amorphous In-Ga-Zn oxide (In:Ga:Zn = 2:2:1), O atom (bonded to 1 In and 2 Ga; 2.52 Å from the defect) at interstitial H (charge +1; as a hydroxyl; nearest metals Ga at 2.4 Å, Zn at 2.6 Å, In at 2.7 Å, Ga at 2.8 Å and In at 2.9 Å) by r2SCAN (remark: such values missed their lab check; a learned potential made the glass; the sign means little, as η is near 1) → ¹⁷O QCC (C_Q) 4.70 MHz, electric field gradient asymmetry parameter 0.94
amorphous gallium-zinc oxide (1:2 Ga:Zn), Zn atom (bonded to 4 O; 3.36 Å from the defect) at interstitial H (charge +1; as a hydroxyl; nearest metals Zn at 2.5 Å, Zn at 2.7 Å, Zn at 2.8 Å, Ga at 2.8 Å and Ga at 3.1 Å) by r2SCAN (remark: such values missed their lab check; a learned potential made the glass; includes a lasting rearrangement of the glass) → ⁶⁷Zn NMR quadrupolar coupling parameter C_Q -21.2 MHz, electric field gradient asymmetry parameter 0.73